PET-MAD-S 1.6+D3(BJ) (machine-learned potential) gives LuRhF6 [R-3, #148] a lowest zone-center optical phonon frequency (negative if imaginary) of 131.5 cm-1.
MACE-MPA-0 (machine-learned potential) predicts that CdHg4Se4Te [I-4m2] has a bulk modulus of 38 GPa.
r2SCAN+rVV10 gives HfSnPtSe5S [P1, #1] a maximum zone-centre phonon frequency ω_max of the modelled cell of 332.5 cm-1.
r2SCAN meta-GGA gives TlInS [Cmcm] (-0.8% biaxial strain in the (001) plane) an a-axis lattice constant of 3.931 Å, a b-axis length of 13.80 Å, a unit-cell parameter c of 6.208 Å, a theoretical density of 6.928 g/cm^3, a ⟨d_NN⟩ of 2.761 Å and a minimum first-shell distance around S of 2.590 Å.
r2SCAN meta-GGA gives CaAlGa3 [I-4m2, #119] a ΔE_f of -0.4 eV per atom.
r2SCAN meta-GGA predicts that ordered Zr0.5Ti0.5PtSi [P-4m2, #115] (under biaxial strain of -1.6% in the (100) plane) has a lowest zone-center optical phonon frequency (negative if imaginary) of 104.5 cm-1.
r2SCAN meta-GGA predicts that Zr2Ge [P4/nmm, #129] has a density of electronic states g(E) within roughly 0.2 eV on either side of the Fermi level of 0.633 states/eV per atom, a direction-averaged Drude plasma frequency of 3.788 eV, an in-plane Drude plasma frequency of 4.098 eV, a Drude plasma frequency for light polarized along c of 3.072 eV, a directionally averaged resistivity–mean free path product of 16.03 10⁻¹⁶ Ω m² and a basal-plane ρλ of 14.24 10⁻¹⁶ Ω m².
HSE06 hybrid DFT gives GaAl4N2As3 [I-4m2, #119] (remark: without LO-TO splitting) a highest phonon wavenumber at q = 0 (without LO–TO splitting) of 574 cm-1.
PET-OMat-S (machine-learned potential) gives ScGe2 [Cmcm, #63] (remark: without LO-TO splitting) a highest phonon wavenumber at q = 0 (without LO–TO splitting) of 260 cm-1.
DFT (PBEsol) predicts that Ti3Mo2Co [P4/mmm, #123] has a net magnetic moment μ of 0.0 Bohr magnetons per atom.
HSE06 hybrid DFT gives ZnIn3PTe2Se2 [P1, #1] a volume per atom of 30 Å³/atom.
r2SCAN+rVV10 predicts that Sn3SbO4F3 [R3] has a volume per atom of 17 Å³/atom.
SevenNet-l3i5 (machine-learned potential) predicts that KMg2Cd2As3 [R-3m, #166] has a lowest zone-center optical phonon frequency (negative if imaginary) of 37.09 cm-1.
SOGGA11 gives Hf3GeO8 [P-43m] a calculated minimum vertical band gap of 4.721 eV.
r2SCAN0 predicts that anti-Ruddlesden-Popper Ca4Sb2O [I4/mmm, #139] (using the Ca4Bi2O cell parameters) has a calculated energy gap of 2.5 eV.
evGW0@r2SCAN predicts that MgCdSSe [P3m1] (+1% biaxial strain in the (0001) plane) has a calculated minimum vertical band gap of 2.622 eV.
DFT (PBEsol) gives Rb2Cu2SeTe [P-6m2] a lowest zone-center optical phonon frequency (negative if imaginary) of 47.94 cm-1.
PET-MAD-S 1.6 (machine-learned potential) predicts that Ti3N2 [R3m] (remark: doubtful: the cell is unstable against strain in DFT) has a C44 of 54.08 GPa, a Poisson's ratio ν_H in the Hill approximation of 0.285, a v_L (polycrystal) of 7.934 km/s, a transverse elastic wave velocity in the polycrystal of 4.348 km/s and an elastic Debye temperature θ_D of 644.0 K.
r2SCAN meta-GGA predicts that IrRhCdAl [F-43m, #216] has a lowest zone-center optical phonon frequency (negative if imaginary) of 158.8 cm-1.
PET-OMAD-S (machine-learned potential) gives HfTiZnIn [P4mm, #99] (under biaxial strain of +1.2% in the (001) plane) a lowest zone-center optical phonon frequency (negative if imaginary) of 96.94 cm-1.
DFT (PBEsol) gives TiCrSi3C5 [P3m1] a ΔE_f of 0.0 eV per atom.
MACE-MPA-0 (machine-learned potential) predicts that Zn4SSeTe2 [R3m] (remark: without LO-TO splitting) has a highest phonon wavenumber at q = 0 (without LO–TO splitting) of 280 cm-1.
HSE06+D3 predicts that In2S2Se [R-3m, #166] has a calculated minimum vertical band gap of 1.480 eV.
HSE06 hybrid DFT gives Ge3P4 [P-43m] a calculated energy gap of 0.8 eV.